Computed values

At the HSE06@PBE level, ordered In0.125Ga0.875Se (#156) (+1.2% shear strain between [1-100] and [0001]) shows a calculated smallest direct gap of 1.518 eV.

At the PBE+D3(BJ) level, Sn3S5Se (#156) (-1.5% uniaxial strain along [0001]) shows a calculated smallest direct gap of 1.229 eV.